First-principles data

* Cs2TeI4 (101) surface [I4/mmm], 19.3 Å film: HISS ionization energy 5.83 eV
* CaO2 (010) surface [Pna21], 3.6 Å film: SCAN ionization energy 5.51 eV
* NaLiZnTe2 (11-20) surface [P3m1], 13.3 Å film: optB88-vdW ionization energy 5.06 eV
* CoTeO3 (100) surface [Pnma], 12.0 Å film: HSE06 (remark: not the ground state) ionization energy 7.01 eV